- Cs₂P₂S₆ [#71]: GIPAW in r2SCAN-L, on the structure from r2SCAN ³¹P NMR shift 48 ppm, largest span Ω of the ³¹P shielding tensor 528 ppm